Calculated properties

[PBEsol] AlCZr2 MAX phase [P63/mmc]: enthalpy of formation = -0.71 eV/atom
[r2SCAN] Ti3Ru3AlBi [I-4m2]: volume = 18.1 Å³ per atom
[r²SCANh] Zn15Ti16SnO48 [R3]: volume = 10.4 Å³ per atom
[HSE06] rhombohedral Ga2Ge2SSe [R3m]: calculated minimum direct band gap = 0.94 eV, bandgap calculated with spin–orbit coupling (SOC) = 0.83 eV
[G0W0 with spin-orbit coupling] tetragonal AlAsO4 [I41md]: calculated VBM–CBM gap = 3.80 eV
[HSE06] orthorhombic Ba12F7H5I12 [P222]: enthalpy of formation = -2.37 eV/atom
[r²SCAN+rVV10] triclinic Se5Sn2Sr3 [P1]: total magnetic moment per atom = 0.00 μB/atom
[r2SCAN] W2SeS3 [Cmce]: shear elastic modulus = 30 GPa, E = 73 GPa
[r2SCAN] cubic C3Y4 [I-43d]: mass density = 5.32 g cm⁻³, formation energy ΔE_cp relative to the most competing phases = 52 meV atom⁻¹, cohesive energy = 6.01 eV/atom
[r²SCAN+rVV10] triclinic Cs7InSe16Zn12 (001) surface [P1]: surface formation energy = 0.37 J/m^2
[r2SCAN] rhombohedral CoGaSn (01-12) surface [R-3m], non-spin-polarized (remark: perhaps lowered by a distortion): surface formation energy = 0.93 J/m^2
[HSE06] monoclinic CdGe2Li4Se6Te [C2]: calculated minimum direct band gap = 2.62 eV, bandgap calculated with spin–orbit coupling (SOC) = 2.48 eV
[r2SCAN] orthorhombic CaNaO4Sb [Pnma]: incompressibility = 108 GPa
[r2SCAN] orthorhombic B16RhRu7 [Imm2]: shear elastic modulus = 163 GPa, E = 413 GPa
[HSE06] rhombohedral Ba3PbS6Zr [R-3c]: calculated VBM–CBM gap = 2.17 eV
[r2SCAN] monoclinic Au2Ca2Cu (010) surface [C2/c], slab: large: ΔE_C* (r2SCAN) = 3.47 eV